* bixbyite-phase In$_2$O$_3$(111) after hydroxylation, with 3.4 OH/nm² in bridging positions, surface In atom (bonded to 4 O, and to 2 F of the adsorbate; 1.7 Å below the adsorbate-free surface's top heavy atom) beside reacted MoF6 (split into F5MoO (with O from the slab, on In) and F (on In)), coverage = 0.56/nm2: HSE06 ΔSCF on r2SCAN+rVV10 geometries (remark: its lab check passed, but had no case like this; other products may be lower) In 3d5/2 binding energy shift relative to the substrate peak 0.73 eV